Crystal  Space group  Functional  Result
Ta13Sn3  Amm2  r2SCAN  D(E_F) with spin-orbit interaction 0.73 per eV per atom
Sm2Pd2In  P4/mbm  r2SCAN  unscreened Drude plasma frequency ħω_p 3.80 eV; smallest eigenvalue of the unscreened plasma frequency tensor 3.61 eV; energy of the lowest plasmon mode 10.76 eV; localized surface plasmon resonance quality factor −ε_1/ε_2 at 633 nm 0.06; solar energy absorption of an opaque layer 42 %; luminous transmittance T_lum for a 10 nm thin film 32 %
Ti4CoIr3  I4/mmm  r2SCAN  zz component of the Ti electric-field-gradient tensor in its principal axis system -0.66 ×10²¹ V/m²; EFG asymmetry parameter η at the Ti site 0.02; Ti quadrupolar coupling constant C_Q (absolute value) 3.93 MHz; highest nuclear quadrupole resonance frequency of titanium 0.843 MHz; zz component of the Co electric-field-gradient tensor in its principal axis system -1.54 ×10²¹ V/m²; EFG asymmetry parameter η at the Co site 0.02
URe2  Cmcm  r2SCAN  ω_p 3.04 eV; Fermi velocity v_F (rms) 2.33 ×10⁵ m/s; ρ·λ 14.2 ×10⁻¹⁶ Ω m²; lowest Drude plasma frequency 2.74 eV; max. plasma freq. 3.25 eV; best-axis ρλ 12.7 ×10⁻¹⁶ Ω m²